Calculated properties

| Formula | Theory | Remark | Result |
|---|---|---|---|
| Zr3GeO8 (001) grown on GeSb2Te4 (0001) | r2SCAN+rVV10 | - | work of separation (WoS) 0.34 J/m^2; minimum distance across the interface d_min 3.22 Å |
| Te (10-10) grown on Ca4Sb2O (001) | r2SCAN+rVV10 | - | work of separation (WoS) 0.60 J/m^2; minimum distance across the interface d_min 2.93 Å; potential step due to the interface dipole 0.81 eV |
| In5Cl9 (10-11) grown on Sr3SiO5 (101) | r2SCAN+rVV10 | - | work of separation (WoS) 0.85 J/m^2; minimum distance across the interface d_min 1.98 Å; potential step due to the interface dipole 1.89 eV |
| I-42d MgSiAs2(100) on Immm CsS(011) | r2SCAN+rVV10 | - | work of separation (WoS) 0.81 J/m^2; minimum distance across the interface d_min 2.05 Å; potential step due to the interface dipole 2.15 eV |
| R-3 MgTiO3(0001) on R-3c Ga2O3(0001) | r2SCAN+rVV10 | - | work of separation (WoS) 2.81 J/m^2; minimum distance across the interface d_min 2.07 Å; potential step due to the interface dipole -2.11 eV |
| PdGa (100) grown on CaMgC2O6 (10-14) | r2SCAN+rVV10 | this method failed a lab check: work of separation | work of separation (WoS) 0.54 J/m^2 |
| cubic GaN (110) grown on Rb2P3 (001) | r2SCAN+rVV10 | - | work of separation (WoS) 0.33 J/m^2; minimum distance across the interface d_min 2.87 Å; potential step due to the interface dipole 2.23 eV |
| Pm-3m LaCd(110) on Cmc21 Sr2Nb2O7(010) | r2SCAN+rVV10 | this method failed a lab check: work of separation | work of separation (WoS) 1.49 J/m^2 |